Computed values

We ran r2SCAN+rVV10 shifted to the HSE06 gap on TiTl2Cl4F2 [No. 12] and found that its long-wavelength index of refraction is 2.08, its high-frequency dielectric constant ε∞ is 4.34, its optical constant n at 589 nm is 2.19, its birefringence Δn at long wavelengths is 0.218, its birefringence Δn at 589 nm is 0.308 and its Abbe value is 11.

We ran r2SCAN shifted to the HSE06 gap on RbCO [No. 139] and found that its long-wavelength index of refraction is 1.70, its high-frequency dielectric constant ε∞ is 2.90, its optical constant n at 589 nm is 1.73, its birefringence Δn at long wavelengths is 0.351, its birefringence Δn at 589 nm is 0.378 and its Abbe value is 31.

We ran r2SCAN+rVV10 shifted to the HSE06 gap on FrAt2 [No. 12] and found that its long-wavelength index of refraction is 2.84, its high-frequency dielectric constant ε∞ is 8.07, its birefringence Δn at long wavelengths is 2.418, its birefringence Δn at 589 nm is 0.497, its direct absorption edge (α = 1 μm⁻¹) is 1.43 eV and its theoretical excess of the optical onset over the energy gap is 0.07 eV.

When RbCsGeSeS2 [No. 12] is calculated with r2SCAN+rVV10 shifted to the HSE06 gap, the long-wavelength index of refraction is 1.98, the high-frequency dielectric constant ε∞ is 3.92, the optical constant n at 589 nm is 2.05, the birefringence Δn at long wavelengths is 0.143, the birefringence Δn at 589 nm is 0.173 and the Abbe value is 18.

We ran r2SCAN shifted to the HSE06 gap on SrGeV2O8 [No. 147] and found that its long-wavelength index of refraction is 1.96, its high-frequency dielectric constant ε∞ is 3.86, its optical constant n at 589 nm is 2.01, its birefringence Δn at long wavelengths is 0.054, its birefringence Δn at 589 nm is 0.056 and its Abbe value is 27.

We ran r2SCAN+rVV10 shifted to the HSE06 gap on C18H24F12N8NiP2 [P-1] and found that its long-wavelength index of refraction is 1.62, its high-frequency dielectric constant ε∞ is 2.64, its optical constant n at 589 nm is 1.65, its birefringence Δn at long wavelengths is 0.162, its birefringence Δn at 589 nm is 0.176 and its Abbe value is 33.

We ran r2SCAN shifted to the HSE06 gap on SnSiF6 [No. 15] and found that its long-wavelength index of refraction is 1.60, its high-frequency dielectric constant ε∞ is 2.57, its optical constant n at 589 nm is 1.62, its birefringence Δn at long wavelengths is 0.021, its birefringence Δn at 589 nm is 0.024 and its Abbe value is 42.

We ran r2SCAN+U shifted to the HSE06 gap on VCr2Li3O6 [No. 12] and found that its long-wavelength index of refraction is 2.05, its high-frequency dielectric constant ε∞ is 4.20, its optical constant n at 589 nm is 2.11, its birefringence Δn at long wavelengths is 0.235, its birefringence Δn at 589 nm is 0.313 and its Abbe value is 17.

When BiY3S6 [No. 11] is calculated with r2SCAN shifted to the HSE06 gap, the long-wavelength index of refraction is 2.71, the high-frequency dielectric constant ε∞ is 7.33, the optical constant n at 589 nm is 2.95, the birefringence Δn at long wavelengths is 0.067, the birefringence Δn at 589 nm is 0.096 and the direct absorption edge (α = 1 μm⁻¹) is 2.87 eV.

We ran r2SCAN+U shifted to the HSE06 gap on BaSr3Mo4O12 [P4/nmm] and found that its long-wavelength index of refraction is 2.80, its high-frequency dielectric constant ε∞ is 7.86, its optical constant n at 589 nm is 2.65, its birefringence Δn at long wavelengths is 0.743, its birefringence Δn at 589 nm is 0.637 and its direct absorption edge (α = 1 μm⁻¹) is 1.12 eV.

We ran r2SCAN+U shifted to the HSE06 gap on RuCoSrO5 [No. 15] and found that its long-wavelength index of refraction is 2.58, its high-frequency dielectric constant ε∞ is 6.66, its optical constant n at 589 nm is 2.99, its birefringence Δn at long wavelengths is 0.123, its birefringence Δn at 589 nm is 0.235 and its direct absorption edge (α = 1 μm⁻¹) is 2.39 eV.

When Ca7KSi3O12F3 [No. 159] is calculated with r2SCAN shifted to the HSE06 gap, the long-wavelength index of refraction is 1.67, the high-frequency dielectric constant ε∞ is 2.77, the optical constant n at 589 nm is 1.68, the birefringence Δn at long wavelengths is 0.004, the birefringence Δn at 589 nm is 0.005 and the Abbe value is 64.

We ran r2SCAN+rVV10 shifted to the HSE06 gap on C26H16CuN4O4 [No. 2] and found that its long-wavelength index of refraction is 1.79, its high-frequency dielectric constant ε∞ is 3.19, its optical constant n at 589 nm is 1.83, its birefringence Δn at long wavelengths is 0.325, its birefringence Δn at 589 nm is 0.359 and its Abbe value is 23.

We ran r2SCAN+rVV10 shifted to the HSE06 gap on C2H8N4O3 [No. 14] and found that its long-wavelength index of refraction is 1.59, its high-frequency dielectric constant ε∞ is 2.54, its optical constant n at 589 nm is 1.61, its birefringence Δn at long wavelengths is 0.130, its birefringence Δn at 589 nm is 0.137 and its Abbe value is 55.

When RbAsSe3 [P21] is calculated with r2SCAN+rVV10 shifted to the HSE06 gap, the long-wavelength index of refraction is 2.56, the high-frequency dielectric constant ε∞ is 6.56, the optical constant n at 589 nm is 3.13, the birefringence Δn at long wavelengths is 0.331, the birefringence Δn at 589 nm is 0.800 and the direct absorption edge (α = 1 μm⁻¹) is 1.96 eV.

We ran r2SCAN+rVV10 shifted to the HSE06 gap on AgCe2Cs3Se6 [No. 12] and found that its long-wavelength index of refraction is 2.56, its high-frequency dielectric constant ε∞ is 6.56, its optical constant n at 589 nm is 2.10, its birefringence Δn at long wavelengths is 0.321, its birefringence Δn at 589 nm is 0.650 and its direct absorption edge (α = 1 μm⁻¹) is 1.62 eV.